Computed values

At the PBEsol on rescaled r²SCAN geometries level, a freestanding 2.12 nm thick membrane with (001) surface orientation, made of Os2Al3 in I4/mmm (15 atomic layers thick, terminated on each side by Al 1.26 Å above the next Os plane before relaxation, current in the [110] direction at 300 K) (remark: not checked against measurements) shows a ballistic conductance divided by width (Gb/W) of 14.7 G₀/nm, a G_ballistic/A of 0.538 ×10¹⁵ S/m², a ballistic conductance per unit area relative to bulk of 0.928 and a fraction of bulk conductivity at the same constant scattering time of 1.04.

At the PBEsol on rescaled r²SCAN geometries level, a free-standing 1.3 nm thick (0001) film of TaN in P-6m2 (9 atomic layers, both faces Ta-terminated, with 6.7 N atoms/nm² adsorbed in an ordered layer on the top face, 300 K, current along [1-100]) (remark: not checked against measurements; a slightly lower magnetic state may exist) shows a ballistic conductance divided by width (Gb/W) of 7.32 G₀/nm, a G_ballistic/A of 0.439 ×10¹⁵ S/m², a ballistic conductance per unit area relative to bulk of 9.46 and a fraction of bulk conductivity at the same constant scattering time of 8.27.

According to r²SCAN, a freestanding 0.84 nm thick membrane with (001) surface orientation, made of nickel monosilicide in Pnma (12 atomic layers thick, terminated on each side by Si 0.59 Å above the next Ni plane before relaxation, current in the [100] direction at 300 K) (remark: not checked against measurements; magnetic here, unlike the bulk, perhaps spuriously; another spin state competes) has a ballistic conductance divided by width (Gb/W) of 4.33 G₀/nm, a G_ballistic/A of 0.401 ×10¹⁵ S/m², a ballistic conductance per unit area relative to bulk of 0.620, a fraction of bulk conductivity at the same constant scattering time of 0.362 and a majority-spin ballistic conductance fraction G_maj/(G_maj + G_min) of 51 %.

At the RPBE on rescaled r²SCAN geometries level, a free-standing 0.75 nm thick (101) film of W2N in I41/amd (12 atomic layers, both faces W-terminated and cut 0.94 Å above the next N/W layer, 300 K, current along [1-1-1]) (remark: not checked against measurements; functionals differ widely on its moments) shows a Sharvin conductance per unit width with EF shifted by -0.2 eV of 4.07 G₀/nm, a Sharvin conductance per unit width with EF shifted by -0.1 eV of 4.24 G₀/nm, a Sharvin conductance per unit width with EF shifted by +0.1 eV of 4.46 G₀/nm and a Sharvin conductance per unit width with EF shifted by +0.2 eV of 3.34 G₀/nm.